We ran BLYP on MgZn$_3$O$_4$ (space group Pmm2, no. 25) (-3% (001) biaxial strain) and found that its energy relative to the unstrained structure is 8.299 meV atom⁻¹ and its average in-plane stress (tensile positive) is -3.482 GPa. We ran GFN1-xTB (tight binding) on Si$_5$C (space group I$\bar{4}$m2, no. 119) (-1% uniaxial strain parallel to [001]) and found that its volume per atom is 17.8 Å3/atom.